DFT results

Crystal & Case & Theory & Remark & Activation barrier relative to the adsorbed state [eV] & Energy of the TS referenced to the separated reactants [eV] & Activation energy of the reverse reaction, measured from the adsorbed products [eV] & Effective activation energy E_a,eff (largest uphill climb from any state to a later one, desorption included) [eV] \\
\hline
(101) surface of α-cristobalite SiO2 with 4.9 F/nm² & ligand transfer F* + Si(CH3)4 → CH3* + SiF(CH3)3, which hands CH3 to a top Si atom (originally bonded to 3 O and 1 F), simulation cell with a 1.63 nm² cross-section parallel to the surface & ωB97M-V//r2SCAN+rVV10 with a CCSD(T) cluster correction & r2SCAN+rVV10 missed its lab check on barriers & 2.76 & 2.40 & 3.00 & 2.76 \\